{"formula": "Au7Ag2", "sg": "P-31m", "xc": "r2SCAN", "lattice constant a [Å]": 5.017, "lattice constant c [Å]": 7.215, "density [g/cm³]": 16.83, "mean distance to the nearest neighbour [Å]": 2.896, "shortest distance between two atoms [Å]": 2.896}
{"formula": "Ba2Cu3VS6", "sg": "C2/c", "case": "Cl substituting for S (4-fold site), 1 in 12", "xc": "r2SCAN", "lattice constant a [Å]": 15.39, "lattice constant b [Å]": 8.970, "lattice constant c [Å]": 10.57, "mean distance from the doped site to its 4 nearest neighbours [Å]": 2.691, "change in volume per atom [%]": 3.006}
{"formula": "Co4NiSi10", "sg": "I4/mmm", "case": "substitutional Ir impurity at the Co site (IrCo) (site 2 of 2), x_Ir = 6.25%", "xc": "r2SCAN", "lattice constant a [Å]": 3.773, "lattice constant c [Å]": 26.76, "mean distance from the doped site to its 8 nearest neighbours [Å]": 2.427, "change in volume per atom [%]": 1.053}
{"formula": "Hf2FeIn", "sg": "P4/mmm", "case": "substitutional Co impurity at the Fe site (CoFe), x_Co = 12.5%", "xc": "PBEsol", "lattice constant a [Å]": 3.026, "lattice constant c [Å]": 7.891, "mean distance from the doped site to its 8 nearest neighbours [Å]": 2.684, "change in volume per atom [%]": 0.095}
{"formula": "GeP", "sg": "R3m", "lab value": "GeP (tetragonal high-pressure phase (distorted NaCl), quenched, I4mm): density = 4.9 g/cm³ (X-ray density)", "xc": "r2SCAN+D3(BJ)", "lattice constant a [Å]": 3.614, "lattice constant c [Å]": 23.09, "density [g/cm³]": 3.953, "mean distance to the nearest neighbour [Å]": 2.334, "mean spacing of the layers [Å]": 7.697}
{"formula": "CdSnAsSb", "sg": "I2_12_12_1", "case": "substitutional P impurity at the Sb site (PSb), x_P = 25%", "xc": "r2SCAN", "lattice constant a [Å]": 6.265, "lattice constant b [Å]": 6.305, "lattice constant c [Å]": 12.30, "mean distance from the doped site to its 4 nearest neighbours [Å]": 2.580, "change in volume per atom [%]": -3.853}
{"formula": "Mn3P", "sg": "Cmcm", "lab value": "Mn3P (I-4): density = 6.7 g/cm³", "xc": "r2SCAN", "remark": "not the ground state", "lattice constant a [Å]": 3.533, "lattice constant b [Å]": 16.25, "lattice constant c [Å]": 3.614, "density [g/cm³]": 6.267, "mean distance to the nearest neighbour [Å]": 2.381, "shortest distance between two atoms [Å]": 2.369}
{"formula": "Cu3Au-type Pd3Sn", "case": "substitutional Lu impurity at the Sn site (LuSn), x_Lu = 12.5%", "xc": "r2SCAN", "lattice constant a [Å]": 4.009, "mean distance from the doped site to its 12 nearest neighbours [Å]": 2.853, "change in volume per atom [%]": 0.574}